HSE06 on r²SCAN+rVV10 geometries gives Gd-doped tetragonal (P42/nmc) Hf₀.₅Zr₀.₅O₂ with Gd on 12.5% of cation sites and compensating vacancies on 3.12% of O sites (zero stress, one Hf₁₄Zr₁₄Gd₄O₆₂ special quasirandom structure (SQS)) (remark: not checked against measurements; the tetragonal cell is distorted, and is tetragonal only on average; nearer to cubic than to tetragonal; 4f levels left out) a highest filled level relative to the polar Pca21 phase's (aligned at the anions) of -0.01 eV and a lowest empty level relative to the polar Pca21 phase's (aligned at the anions) of 0.31 eV.

transition-state theory on rev-vdW-DF2//r²SCAN+rVV10 predicts that the reaction O-InMe(dmp)* + H2O → O-In(OH)(dmp)* + CH4 (co-reactant's ligand exchange; following O-H* + InMe2(dmp) → O-InMe(dmp)* + CH4; the grafted In is bonded to two O of the surface; dmp = 3-dimethylaminopropyl) on amorphous InGaZnO4 with 6.9 OH per nm² (1.16 nm² cell) (remark: r2SCAN+rVV10 missed its lab check on barriers; one patch of a glass that a learned potential made; the barrier may be largely the molecule's release from another site) has a log10 of the rate of crossing the barrier in s⁻¹ (from the gas at 1 Torr, per free site, 100 °C) of -5.9, a log10 of the rate of crossing the barrier in s⁻¹ (from the gas at 1 Torr, per free site, 200 °C) of -4.2, a log10 of the rate of crossing the barrier in s⁻¹ (from the gas at 1 Torr, per free site, 300 °C) of -3.0, a log10 of the rate of crossing the barrier in s⁻¹ (from the gas at 1 Torr, per free site, 400 °C) of -2.2, a log10 of the rate constant of crossing the barrier in s⁻¹ (from the adsorbed state, 100 °C) of -4.0 and a log10 of the rate constant of crossing the barrier in s⁻¹ (from the adsorbed state, 200 °C) of -0.2.